Calculated properties

Q: What does r2SCAN on HSE06 geometries give for a pair made of a Sn atom occupying a Hf lattice site and a Si atom occupying a Hf lattice site in monoclinic HfO$_{2}$ (+1 charge state, S = 1/2, symmetry close to C1)?
A: The spin population summed over all Hf atoms is -0.02 electrons, the spin population summed over all O atoms is 1.02 electrons, the spin population summed over all Si atoms is -0.01 electrons and the spin population summed over all Sn atoms is 0.00 electrons.